compound, space group, case, theory, remark, result, measured
Si2GeSn, Cm, -1.5% uniaxial strain along [010], PET-OMAD-S (machine-learned potential), -, volume 25 Å³ per atom, -
HfMoCN, Pmn2₁, -, DFT-PBEsol, -, elastic Debye temperature 564.0 K, -
MnPd₅, P6̄2m, sheared by +2.25% between the [11̄00] and [112̄0] axes, TM, not the ground state, net magnetic moment 0.9 μB per atom, -
ZrTiTe₄, C2/m, at a pressure of 2 GPa, rVV10, -, density of states within about 0.2 eV of the Fermi level 0.407 states/eV per atom, -
Tl₄Pt₂S₂TeSe, Cm, -, PET-OMAD-S (machine-learned potential), -, volume 25 Å³ per atom, -
MgHgTe₂, P3m1, -, GLLB-SC, -, mean electron effective mass 0.07 electron masses, -
TaNbN, P3̄m1, -, DFT-PBEsol, -, lowest optical phonon at the zone centre (negative if imaginary) 70.92 cm⁻¹; resistivity from phonons at 300 K (in the basal plane) 15.32 μΩ cm; resistivity from phonons at 300 K (along c) 12.55 μΩ cm; electron-phonon coupling constant λ 0.449; electrons' mean free path at 300 K 7.576 nm, -
BaPdNiGa, R3m, -, DFT-PBEsol, -, lowest optical phonon at the zone centre (negative if imaginary) 52.36 cm⁻¹; resistivity from phonons at 300 K (in the basal plane) 20.29 μΩ cm; resistivity from phonons at 300 K (along c) 87.66 μΩ cm; electron-phonon coupling constant λ 0.469; electrons' mean free path at 300 K 6.271 nm, -
La₂Cu₂GeSi, P4mm, at the lattice parameters of La₂Ru₂GeSi, DFT-PBEsol, -, "density of states within about 0.2 eV of the Fermi level 0.627 states/eV per atom; Drude plasma energy (mean over directions) 2.552 eV; Drude plasma energy (in the basal plane) 2.956 eV; Drude plasma energy (along c) 1.436 eV; resistivity times mean free path, ρλ (mean over directions) 32.02 10⁻¹⁶ Ω m²; resistivity times mean free path, ρλ (in the basal plane) 24.97 10⁻¹⁶ Ω m²", -
Ti₄CN₂, I4̄m2, -, PET-MAD-S 1.6 (machine-learned potential), without LO-TO splitting, highest zone-center phonon frequency 642 cm⁻¹, -
w-indium mononitride, -, sheared by +3% between the [11̄00] and [0001] axes, HSE12s, -, calculated smallest direct gap 0.764 eV, unstrained InN (P63mc): band gap = 0.7 eV (approximate)
B2 TiRu, Pm3̄m, sheared by +6.75% between the [001] and [110] axes, DFT-HSE06, -, lowest optical phonon at the zone centre (negative if imaginary) 213.9 cm⁻¹, -